Simulation summary

With WC, we obtain for PbSb [Fm3̄m] a mean atomic volume of 30.7 A^3/atom.